At the r2SCAN on HSE06 geometries level, the (Mg<sub>Hf</sub>–Sc<sub>Hf</sub>) defect complex in monoclinic HfO<sub>2</sub> (P2<sub>1</sub>/c) (charge 0, spin 1/2, about C1 symmetry, nucleus: Hf with 7 O at 2.03 to 2.30 Å, 2.3 Å from the atom with the most spin) (remark: the isotropic part lacks core polarization) shows an isotropic ¹⁷⁷Hf hyperfine coupling a of -6.29 MHz and an axial ¹⁷⁷Hf hyperfine coupling b (A∥ = a + 2b) of 0.66 MHz.